crystal, case, method, remark, result
non-crystalline In–Ga–Zn oxide with [In]:[Ga]:[Zn] = 4:1:1, "O atom (bonded to 4 In; 2.98 Å from the defect) at an O vacancy holding one H (charge +1; as H on metal; the missing O was bonded to 3 In and 1 Zn; nearest metals In at 2.0 Å, In at 2.2 Å, Zn at 2.3 Å, In at 2.4 Å and Zn at 3.2 Å)", r2SCAN, such values missed their lab check; a learned potential made the glass, ¹⁷O quadrupole coupling C_Q (eQV_zz/h) -1.24 MHz; asymmetry parameter of the nuclear quadrupole interaction 0.65
non-crystalline In–Ga–Zn oxide with [In]:[Ga]:[Zn] = 2:1:1, "O atom (bonded to 3 In and 1 Zn; 3.22 Å from the defect) at an O vacancy (charge 0; the missing O was bonded to 1 In and 2 Ga; nearest metals Ga at 1.6 Å, Ga at 1.6 Å, In at 2.1 Å, Zn at 3.2 Å and In at 3.2 Å)", r2SCAN, such values missed their lab check; a learned potential made the glass, ¹⁷O quadrupole coupling C_Q (eQV_zz/h) 2.58 MHz; asymmetry parameter of the nuclear quadrupole interaction 0.87
non-crystalline In–Ga–Zn oxide with [In]:[Ga]:[Zn] = 2:1:2, "O atom (bonded to 3 In and 1 Zn; 3.97 Å from the defect) at interstitial H (charge +1; as a hydroxyl; nearest metals Zn at 2.4 Å, Zn at 2.5 Å, In at 2.8 Å, Ga at 3.0 Å and In at 3.1 Å)", r2SCAN, such values missed their lab check; a learned potential made the glass, ¹⁷O quadrupole coupling C_Q (eQV_zz/h) -1.49 MHz; asymmetry parameter of the nuclear quadrupole interaction 0.55
non-crystalline In–Ga–Zn oxide with [In]:[Ga]:[Zn] = 1:3:2, "O atom (bonded to 4 Zn; 3.80 Å from the defect) at interstitial H (charge +1; as a hydroxyl; nearest metals Ga at 2.5 Å, Zn at 2.6 Å, Zn at 2.6 Å, Zn at 2.7 Å and Zn at 2.7 Å)", HSE06 on r2SCAN geometries, such values missed their lab check; a learned potential made the glass, ¹⁷O quadrupole coupling C_Q (eQV_zz/h) -2.08 MHz
non-crystalline In–Ga–Zn oxide with [In]:[Ga]:[Zn] = 3:1:2, "O atom (bonded to 1 In, 1 Ga and 1 Zn; 3.59 Å from the defect) at interstitial H (charge +1; as a hydroxyl; nearest metals Zn at 2.4 Å, In at 2.7 Å, In at 2.7 Å, In at 2.7 Å and Ga at 3.4 Å)", HSE06 on r2SCAN geometries, such values missed their lab check; a learned potential made the glass, ¹⁷O quadrupole coupling C_Q (eQV_zz/h) 5.33 MHz
"InGaZnO₄ (amorphous, quench rate = 270 K/ps)", "O atom (bonded to 2 In and 1 Zn; 3.16 Å from the defect) at interstitial H (charge -1; as H on metal; nearest metals Zn at 1.7 Å, In at 1.8 Å, Ga at 3.0 Å, Zn at 3.0 Å and Ga at 3.5 Å)", r2SCAN, such values missed their lab check; a learned potential made the glass; usually not the lowest form at this charge, ¹⁷O quadrupole coupling C_Q (eQV_zz/h) 5.56 MHz; asymmetry parameter of the nuclear quadrupole interaction 0.80
non-crystalline In–Ga–Zn oxide with [In]:[Ga]:[Zn] = 4:2:3, "O atom (bonded to 2 In and 1 Zn; 3.54 Å from the defect) at an O vacancy (charge +2; the missing O was bonded to 2 In, 1 Ga and 1 Zn; nearest metals Ga at 2.1 Å, In at 2.4 Å, In at 2.5 Å, Zn at 2.7 Å and In at 3.0 Å)", HSE06 on r2SCAN geometries, such values missed their lab check; a learned potential made the glass, ¹⁷O quadrupole coupling C_Q (eQV_zz/h) 5.87 MHz
non-crystalline In–Ga–Zn oxide with [In]:[Ga]:[Zn] = 2:2:1, "O atom (bonded to 3 In at 2.06 to 2.18 Å), defect-free, quenched sample 5", r2SCAN, such values missed their lab check; a learned potential made the glass, ¹⁷O quadrupole coupling C_Q (eQV_zz/h) 5.28 MHz; asymmetry parameter of the nuclear quadrupole interaction 0.59
glassy Ga₂O₃, "O atom (bonded to 3 Ga; 3.01 Å from the defect) at interstitial H (charge -1; as a hydroxyl; nearest metals Ga at 2.0 Å, Ga at 2.5 Å, Ga at 2.5 Å, Ga at 3.1 Å and Ga at 3.7 Å)", r2SCAN, "such values missed their lab check; a learned potential made the glass; metals trap two of the electrons, and in HSE06 such forms are almost never as stable as charge +1; the sign means little, as η is near 1", ¹⁷O quadrupole coupling C_Q (eQV_zz/h) 4.87 MHz; asymmetry parameter of the nuclear quadrupole interaction 0.97
amorphous In-Zn oxide (In:Zn = 2:1), "O atom (bonded to 2 In and 2 Zn; 3.58 Å from the defect) at an O vacancy holding two H (charge +2; as one H on metal and a hydroxyl; the missing O was bonded to 2 In and 2 Zn; nearest metals In at 2.0 Å, Zn at 2.1 Å, In at 2.7 Å, Zn at 3.3 Å and Zn at 3.4 Å)", HSE06 on r2SCAN geometries, such values missed their lab check; a learned potential made the glass, ¹⁷O quadrupole coupling C_Q (eQV_zz/h) 2.78 MHz
amorphous ternary oxide containing indium and gallium in a mole ratio of 1 to 1, "O atom (bonded to 2 In and 1 Ga; 2.55 Å from the defect) at an O vacancy holding one H (charge +1; as H on metal; the missing O was bonded to 3 In and 1 Ga; nearest metals Ga at 1.9 Å, In at 2.2 Å, In at 2.5 Å, In at 2.8 Å and In at 3.2 Å)", HSE06 on r2SCAN geometries, such values missed their lab check; a learned potential made the glass, ¹⁷O quadrupole coupling C_Q (eQV_zz/h) 5.37 MHz
amorphous ternary oxide containing indium and gallium in a mole ratio of 2 to 1, "O atom (bonded to 3 In and 1 Ga; 3.00 Å from the defect) at interstitial H (charge -1; as H on metal; nearest metals In at 1.8 Å, In at 2.2 Å, In at 2.5 Å, In at 3.0 Å and In at 3.2 Å)", LAK on r2SCAN geometries, such values missed their lab check; a learned potential made the glass; usually not the lowest form at this charge; includes a lasting rearrangement of the glass, ¹⁷O quadrupole coupling C_Q (eQV_zz/h) 2.07 MHz
non-crystalline In–Ga–Zn oxide with [In]:[Ga]:[Zn] = 5:1:6, "O atom (bonded to 1 In and 3 Zn; 3.48 Å from the defect) at an O vacancy (charge +2; the missing O was bonded to 2 In and 2 Zn; nearest metals In at 2.5 Å, Zn at 2.6 Å, Zn at 2.6 Å, Zn at 2.6 Å and In at 2.7 Å)", HSE06 on r2SCAN geometries, such values missed their lab check; a learned potential made the glass, ¹⁷O quadrupole coupling C_Q (eQV_zz/h) 1.21 MHz
non-crystalline In–Ga–Zn oxide with [In]:[Ga]:[Zn] = 1:2:1, "O atom (bonded to 2 In and 1 Ga; 3.80 Å from the defect) at an O vacancy holding one H (charge +1; as H on metal; the missing O was bonded to 1 In and 2 Ga; nearest metals Ga at 1.8 Å, In at 1.9 Å, Ga at 2.2 Å, Ga at 3.6 Å and Ga at 3.7 Å)", r2SCAN, such values missed their lab check; a learned potential made the glass; includes a lasting rearrangement of the glass, ¹⁷O quadrupole coupling C_Q (eQV_zz/h) 5.00 MHz; asymmetry parameter of the nuclear quadrupole interaction 0.45
amorphous ternary oxide containing indium and zinc in a mole ratio of 1 to 3, "O atom (bonded to 4 Zn; 3.66 Å from the defect) at interstitial H (charge -1; as a hydroxyl; nearest metals Zn at 2.3 Å, Zn at 2.4 Å, Zn at 2.5 Å, Zn at 2.7 Å and Zn at 2.9 Å)", LAK on r2SCAN geometries, "such values missed their lab check; a learned potential made the glass; it may ionize in a larger cell; metals trap two of the electrons, and in HSE06 such forms are almost never as stable as charge +1; includes a lasting rearrangement of the glass; the sign means little, as η is near 1", ¹⁷O quadrupole coupling C_Q (eQV_zz/h) -3.10 MHz
amorphous In-Ga oxide (In:Ga = 1:2), "O atom (bonded to 1 In and 2 Ga; 3.26 Å from the defect) at an O vacancy holding one H (charge +1; as H on metal; the missing O was bonded to 4 In; nearest metals In at 2.1 Å, In at 2.2 Å, In at 2.3 Å, Ga at 3.3 Å and In at 3.6 Å)", r2SCAN, such values missed their lab check; a learned potential made the glass, ¹⁷O quadrupole coupling C_Q (eQV_zz/h) 5.13 MHz; asymmetry parameter of the nuclear quadrupole interaction 0.73
amorphous ternary oxide containing indium and gallium in a mole ratio of 1 to 5, "O atom (bonded to 2 In and 1 Ga at 1.91 to 2.19 Å), defect-free, quenched sample 1", r2SCAN with semicore states, "such values missed their lab check; a learned potential made the glass; the sign means little, as η is near 1", ¹⁷O quadrupole coupling C_Q (eQV_zz/h) -3.89 MHz
non-crystalline In–Ga–Zn oxide with [In]:[Ga]:[Zn] = 1:1:2, "O atom (bonded to 1 In, 1 Ga and 1 Zn; 3.10 Å from the defect) at an O vacancy (charge 0; the missing O was bonded to 1 Ga and 2 Zn; nearest metals Ga at 1.5 Å, Zn at 1.6 Å, Zn at 1.7 Å, Zn at 3.2 Å and Ga at 3.3 Å)", LAK on r2SCAN geometries, such values missed their lab check; a learned potential made the glass, ¹⁷O quadrupole coupling C_Q (eQV_zz/h) 4.48 MHz
non-crystalline In–Ga–Zn oxide with [In]:[Ga]:[Zn] = 2:1:3, "O atom (bonded to 3 In and 1 Zn; to 2 In and 2 Zn without the defect; 3.20 Å from the defect) at interstitial H (charge +1; as a hydroxyl; nearest metals Zn at 2.4 Å, Zn at 2.4 Å, In at 2.7 Å, In at 2.8 Å and In at 2.8 Å)", HSE06 on r2SCAN geometries, such values missed their lab check; a learned potential made the glass, ¹⁷O quadrupole coupling C_Q (eQV_zz/h) 1.99 MHz
amorphous ternary oxide containing gallium and zinc in a mole ratio of 2 to 1, "O atom (bonded to 2 Ga and 1 Zn at 1.81 to 1.96 Å), defect-free, quenched sample 1", HSE06 on r2SCAN geometries, such values missed their lab check; a learned potential made the glass, ¹⁷O quadrupole coupling C_Q (eQV_zz/h) 5.40 MHz
non-crystalline In–Ga–Zn oxide with [In]:[Ga]:[Zn] = 3:1:1, "O atom (bonded to 2 In and 1 Ga; 3.95 Å from the defect) at an O vacancy holding two H (charge +2; as one H on metal and a hydroxyl; the missing O was bonded to 3 In and 1 Ga; nearest metals Ga at 1.7 Å, In at 2.3 Å, In at 2.6 Å, In at 2.9 Å and In at 3.3 Å)", LAK on r2SCAN geometries, such values missed their lab check; a learned potential made the glass, ¹⁷O quadrupole coupling C_Q (eQV_zz/h) 4.84 MHz
glassy In₂O₃, "O atom (bonded to 3 In; 2.97 Å from the defect) at an O vacancy (charge +2; the missing O was bonded to 4 In; nearest metals In at 2.5 Å, In at 2.6 Å, In at 2.6 Å, In at 2.8 Å and In at 3.3 Å)", r2SCAN, such values missed their lab check; a learned potential made the glass, ¹⁷O quadrupole coupling C_Q (eQV_zz/h) 3.52 MHz; asymmetry parameter of the nuclear quadrupole interaction 0.59
amorphous In-Ga-Zn oxide (In:Ga:Zn = 10:1:1), "O atom (bonded to 4 In; 3.29 Å from the defect) at an O vacancy (charge +2; the missing O was bonded to 4 In; nearest metals In at 2.3 Å, In at 2.4 Å, In at 2.4 Å, In at 2.8 Å and In at 3.4 Å)", LAK on r2SCAN geometries, such values missed their lab check; a learned potential made the glass, ¹⁷O quadrupole coupling C_Q (eQV_zz/h) -1.42 MHz
non-crystalline In–Ga–Zn oxide with [In]:[Ga]:[Zn] = 5:1:3, "O atom (bonded to 2 Ga and 2 Zn; 3.91 Å from the defect) at an O vacancy (charge +2; the missing O was bonded to 1 Ga and 2 Zn; nearest metals Zn at 2.4 Å, Zn at 2.5 Å, Ga at 2.7 Å, In at 2.9 Å and Ga at 3.4 Å)", LAK on r2SCAN geometries, such values missed their lab check; a learned potential made the glass, ¹⁷O quadrupole coupling C_Q (eQV_zz/h) 3.24 MHz
non-crystalline In–Ga–Zn oxide with [In]:[Ga]:[Zn] = 3:2:1, "O atom (bonded to 3 In; 2.86 Å from the defect) at an O vacancy (charge +2; the missing O was bonded to 3 In and 1 Ga; nearest metals In at 2.1 Å, In at 2.5 Å, In at 2.5 Å, Ga at 2.8 Å and Ga at 3.7 Å)", HSE06 on r2SCAN geometries, such values missed their lab check; a learned potential made the glass, ¹⁷O quadrupole coupling C_Q (eQV_zz/h) 6.24 MHz
amorphous ternary oxide containing indium and gallium in a mole ratio of 3 to 1, "O atom (bonded to 4 In; 3.77 Å from the defect) at interstitial H (charge +1; as a hydroxyl; nearest metals In at 2.4 Å, Ga at 2.7 Å, In at 2.7 Å, In at 2.8 Å and In at 2.9 Å)", r2SCAN, such values missed their lab check; a learned potential made the glass, ¹⁷O quadrupole coupling C_Q (eQV_zz/h) 1.54 MHz; asymmetry parameter of the nuclear quadrupole interaction 0.55
amorphous ternary oxide containing gallium and zinc in a mole ratio of 5 to 1, "O atom (bonded to 4 Ga at 1.89 to 2.12 Å), defect-free, quenched sample 2", HSE06 on r2SCAN geometries, such values missed their lab check; a learned potential made the glass, ¹⁷O quadrupole coupling C_Q (eQV_zz/h) 2.34 MHz
amorphous ternary oxide containing indium and zinc in a mole ratio of 1 to 1, "O atom (bonded to 1 In and 3 Zn; 3.08 Å from the defect) at an O vacancy holding one H (charge +1; as H on metal; the missing O was bonded to 3 In and 1 Zn; nearest metals Zn at 1.9 Å, In at 2.2 Å, In at 2.6 Å, In at 2.7 Å and Zn at 2.7 Å)", HSE06 on r2SCAN geometries, such values missed their lab check; a learned potential made the glass, ¹⁷O quadrupole coupling C_Q (eQV_zz/h) -1.44 MHz
non-crystalline In–Ga–Zn oxide with [In]:[Ga]:[Zn] = 1:1:4, "O atom (bonded to 4 Zn; 3.62 Å from the defect) at an O vacancy holding two H (charge +2; as one H on metal and a hydroxyl; the missing O was bonded to 2 Ga and 1 Zn; nearest metals Ga at 1.8 Å, Zn at 1.9 Å, Ga at 2.0 Å, Ga at 3.2 Å and Ga at 3.4 Å)", HSE06 on r2SCAN geometries, such values missed their lab check; a learned potential made the glass, ¹⁷O quadrupole coupling C_Q (eQV_zz/h) 2.80 MHz